| Compound | Space group | System | Theory | Result |
|---|---|---|---|---|
| KO4Br(001) slab | I4_1/a | 6.5 Å film | DFT-PBEsol | average nearest-neighbor distance ⟨dNN⟩ 1.843 Å; distance between the top and bottom atomic planes of the slab 5.168 Å |
| Sc2SeTe2(11-20) slab | P-6m2 | 4.4 Å film | DFT-PBE | average nearest-neighbor distance ⟨dNN⟩ 2.696 Å; distance between the top and bottom atomic planes of the slab 3.062 Å; minimum distance between any two atoms 2.498 Å |
| magnesium germanium nitride(11-20) slab | P3m1 | 16.0 Å film | DFT-PBEsol | average nearest-neighbor distance ⟨dNN⟩ 1.862 Å; distance between the top and bottom atomic planes of the slab 15.01 Å; minimum distance between any two atoms 1.730 Å |
| B2CTe | R3m | atomically thin sheet, 4 layers | rev-vdW-DF2 | average nearest-neighbor distance ⟨dNN⟩ 1.794 Å; geometric thickness (center to center of the outermost atoms) 21.41 Å; mean interlayer distance 6.112 Å |
| Ga3As2P | I-4m2 | (100) surface, 6.0 Å film | DFT-r2SCAN | average nearest-neighbor distance ⟨dNN⟩ 2.395 Å; distance between the top and bottom atomic planes of the slab 4.467 Å; minimum distance between any two atoms 2.346 Å |
| C54 TiGe2 | Fddd | (001) surface, 6.6 Å film | DFT-PBE | average nearest-neighbor distance ⟨dNN⟩ 2.668 Å; distance between the top and bottom atomic planes of the slab 4.649 Å; minimum distance between any two atoms 2.595 Å |
| Sb4S3Te3 | Cm | sheet, 1 layer | PBE+D3(BJ) | average nearest-neighbor distance ⟨dNN⟩ 2.754 Å; geometric thickness (center to center of the outermost atoms) 7.342 Å; length of lattice vector a 4.058 Å; unit-cell edge length b 7.017 Å |
| BAl2P2As(100) slab | Imm2 | 3.7 Å film | DFT-r2SCAN | average nearest-neighbor distance ⟨dNN⟩ 2.055 Å; distance between the top and bottom atomic planes of the slab 2.298 Å; minimum distance between any two atoms 1.923 Å |
| AuCu3(11-20) slab | R-3m | 6.7 Å film | DFT-PBEsol | average nearest-neighbor distance ⟨dNN⟩ 2.467 Å; distance between the top and bottom atomic planes of the slab 5.678 Å; minimum distance between any two atoms 2.387 Å |
| In2SeS(100) slab | Pmn2_1 | 4.0 Å film | DFT-PBEsol | average nearest-neighbor distance ⟨dNN⟩ 2.584 Å; distance between the top and bottom atomic planes of the slab 3.227 Å; minimum distance between any two atoms 2.513 Å |
| ZrSSe | P3m1 | atomically thin sheet, 2 layers | PBE+D3(BJ) | average nearest-neighbor distance ⟨dNN⟩ 2.601 Å; geometric thickness (center to center of the outermost atoms) 8.966 Å; mean interlayer distance 5.911 Å |
| Fe3Ni2 | - | (001)-cut slab, about 13 Å thick ({100} on the underlying tetragonal axes), with Pd for the outermost Ni | DFT-PBEsol | average nearest-neighbor distance ⟨dNN⟩ 2.453 Å; geometric thickness (center to center of the outermost atoms) 12.28 Å; substituent–host nearest-neighbor distance in the film 2.544 Å |
| ZrSnS2Se2 | P2/m | atomically thin sheet, 1 layer | PBE+D3(BJ) | average nearest-neighbor distance ⟨dNN⟩ 2.620 Å; geometric thickness (center to center of the outermost atoms) 3.263 Å; length of lattice vector a 3.705 Å; unit-cell edge length b 6.564 Å |
| TiO2 | - | (100) film, about 14 Å thick, with Se for the outermost O | DFT-PBEsol | average nearest-neighbor distance ⟨dNN⟩ 1.975 Å; geometric thickness (center to center of the outermost atoms) 14.91 Å; substituent–host nearest-neighbor distance in the film 2.497 Å |
| TiNbGe2Si2(100) slab | C2 | 8.5 Å film | DFT-PBEsol | average nearest-neighbor distance ⟨dNN⟩ 2.550 Å; distance between the top and bottom atomic planes of the slab 6.723 Å; minimum distance between any two atoms 2.475 Å |
| Pt2GeSi(010) slab | Pmc2_1 | 6.0 Å film | DFT-PBEsol | average nearest-neighbor distance ⟨dNN⟩ 2.366 Å; distance between the top and bottom atomic planes of the slab 4.471 Å; minimum distance between any two atoms 2.315 Å |